Simulation summary

formula  symmetry  system  functional  remark  surface energy γ [J m⁻²]  measured
PbSiC2(11-20) surface  P3m1  d_slab = 8.5 Å  PBE  -  0.93  -
Pb2SnSeTe2(100) surface  Imm2  d_slab = 8.9 Å  PET-OMat-S (machine-learned potential)  -  0.19  -
α-Ti3O5(001) surface  -  d_slab = 14.9 Å  MACE-MPA-0 (machine-learned potential)  -  0.85  -
CuCrSe2(11-20) surface  R3m  d_slab = 5.5 Å  MACE-MPA-0 (machine-learned potential)  -  0.45  -
Al4GeO8(001) surface  C2/m  d_slab = 22.7 Å  MACE-MPA-0 (machine-learned potential)  -  1.27  -
FeB-type HfSi(100) surface  -  d_slab = 3.4 Å  r2SCAN  doubtful: it includes the strain energy of another functional's geometry  2.56  -
TiTa(100) surface  Cmmm  d_slab = 8.1 Å  EAM (force field)  -  1.94  -
HfWO4(101) surface  P4/mmm  d_slab = 5.7 Å  PET-OMat-S (machine-learned potential)  -  1.02  -
ZrTa2C3(001) surface  Immm  d_slab = 14.5 Å  PET-OMat-S (machine-learned potential)  -  3.41  -
wurtzite GaP(10-10) surface  P63mc  d_slab = 13.4 Å  PET-OMat-S (machine-learned potential)  -  0.65  GaP (zinc-blende, F-43m): surface energy = 1.9 J/m² ((110) face)
ZrRuN2(11-20) surface  R-3m  d_slab = 5.0 Å  PBE  -  2.82  -
WSiC2(11-20) surface  P63mc  d_slab = 4.7 Å  PBE  -  1.97  -
AgS(010) surface  C2/c  d_slab = 8.5 Å  PET-MAD-S 1.6 (machine-learned potential)  -  0.94  -
monoclinic CoGe(100) surface  -  d_slab = 11.4 Å  PBE  doubtful: it includes the strain energy of another functional's geometry  1.64  -
ordered TaAs1.5P0.5(010) surface  Cm  d_slab = 6.7 Å  r2SCAN  doubtful: it includes the strain energy of another functional's geometry  1.80  -
PtSn4-type IrSn4(110) surface  -  d_slab = 5.6 Å  RPBE  doubtful: it includes the strain energy of another functional's geometry  0.43  -